Simulation summary

Crystal; Symmetry; Method; Remark; Result
UBi3K3S8; #166; r2SCAN+rVV10; -; hole effective mass in the ab plane 14 mₑ
TlAg2OsCl8; P-1; r2SCAN+rVV10; -; "mean Tl Bader volume 30.0 Å^3; mean Ag Bader volume 19.5 Å^3; mean Os Bader volume 13.0 Å^3; mean Cl Bader volume 26.0 Å^3"
Ru2PtAl3; P4/mmm; r2SCAN; -; cell volume per atom 13.5 Å^3/atom
WP5O15; P21/m; HSE06; -; calculated Eg^dir 2.21 eV
InY6La; #123; r2SCAN; metallic, and in good metals electrons carry most of the heat; "bulk-to-shear modulus ratio 1.59; longitudinal sound velocity 3.78 km s⁻¹; vt 2.21 km s⁻¹; mean sound speed 2.45 km s⁻¹; Debye temperature 230 K; κph,min 0.45 W/m·K"
KAlVBr6; P-31c; r2SCAN+U+rVV10; -; calculated band gap Eg 2.97 eV
Pt12NbSc3; #123; r2SCAN; -; "density of states at the Fermi level with spin-orbit coupling 0.48 per eV per atom; E_coh (SOC) 6.01 eV atom⁻¹"
InMnCaBr5; #15; r2SCAN+U+rVV10; -; total magnetic moment per atom 0.00 μB per atom
BaAgAu2Sn; I-4m2; r2SCAN; -; cell volume per atom 25.3 Å^3/atom
Au4Ga3Sn; Pmm2; r2SCAN; -; "partial DOS of Au 5d states at EF per eV and Au atom 0.073; partial DOS of Ga 4s states at EF per eV and Ga atom 0.091; partial DOS of Ga 4p states at EF per eV and Ga atom 0.31; partial DOS of Sn 5s states at EF per eV and Sn atom 0.084; partial DOS of Sn 5p states at EF per eV and Sn atom 0.35"
AgAl2; P-3m1; r2SCAN; -; "lightness (L*) 90; CIELAB a* (+ red, − green) 3; color parameter b* -2; CIELAB chroma C* 3"
Fe4OF7; #36; r2SCAN+U; -; E_form -2.40 eV atom⁻¹
SrAu2SnS4; I222; r2SCAN+rVV10; -; "shear modulus 8.6 GPa; E-modulus 23.7 GPa; Poisson's ratio 0.38; ρ_calc 6.07 g cm⁻³; inverse volume compressibility 31.5 GPa; elastic anisotropy (universal index) 4.8"
In7ZnAg4; #164; r2SCAN; -; "450 nm reflectance 83 %; 550 nm reflectance 83 %; 633 nm reflectance 82 %; 650 nm reflectance 82 %"
Cs5AsP4S12; #84; r2SCAN with spin–orbit coupling; -; "hole-band spin splitting 0.00 meV; k-linear spin-splitting coefficient of the valence band 0.00 eV Å; conduction band spin-splitting energy 0.00 meV; spin-splitting coefficient αCB 0.00 eV Å"
Ga8CoMg2; #123; r2SCAN; -; "avg. Bader charge (Mg) 1.61 e; avg. Bader charge (Co) -0.57 e; avg. Bader charge (Ga) -0.33 e"